First-principles data

Formula	Theory	Remark	Thermochemical threshold energy at 0 K [eV]
gas-phase dissociative electron attachment e⁻ + SnMe2(NH2)2 → SnMe2(NH2) + NH2⁻	r2SCAN-D4//ωB97X-D3(BJ)	not checked against measurements	2.41
the gas-phase dissociative ionization e⁻ + Mo(NtBu)2 → Mo(NtBu) + NtBu⁺ (rearranged) + 2 e⁻	ωB97M-V//ωB97X-D3(BJ)	not checked against measurements; a ground state's spin is unsure	10.55